Simulation summary

[LAK] monoclinic ordered CdSe₀.₂₅S₀.₂₅Te₀.₅ (space group Pm) (remark: doubtful: it includes the strain energy of another functional's geometry): energy of formation = -0.70 eV per atom
[PBEsol] trigonal ordered Hg₀.₂₅Mg₀.₇₅S₀.₅Te₀.₅ (space group P3m1): energy of formation = -0.85 eV per atom
[r2SCAN] HfSiCN (space group R3m) (remark: doubtful: it includes the strain energy of another functional's geometry): energy of formation = -0.53 eV per atom
[PBE] hexagonal BiAg₂ (space group P6/mmm): energy of formation = 0.14 eV per atom
[rev-vdW-DF2] monoclinic ordered PtS₀.₂₅Se₀.₂₅Te₁.₅ (space group Pm): energy of formation = -0.26 eV per atom
[LDA] V3FeSi4 (space group R3) (remark: doubtful: it includes the strain energy of another functional's geometry): energy of formation = -0.51 eV per atom
[PBE+U] orthorhombic ZrNiInF₇ (space group Cmcm): energy of formation = -3.13 eV per atom
[SCAN] hexagonal V₇Ta₃C₆ (space group P6̄2m) (remark: doubtful: it includes the strain energy of another functional's geometry): energy of formation = -0.27 eV per atom